DFT results

Q: What does HSE06 ΔSCF on r²SCAN+rVV10 geometries give for a surface Hf atom (bonded to 3 O and 4 F, and to O of the adsorbate; 2.1 Å below the adsorbate-free surface's top heavy atom) beside intact adsorbed CF3COOH on F-terminated m-HfO2(-111) (18.3 F nm⁻²) (areal coverage of 0.76 per square nanometer) (remark: its lab check passed, but had no case like this; the surface is metastable, as it has a lower form; its calibration, in a metal, may not carry over; a bond of the surface opens; less sure for a transition metal in a compound)?
A: The Hf 4f7/2 core-level binding energy (CLBE, from the surface's pre-adsorption vacuum level, aligned to one measured peak) is 25.02 eV.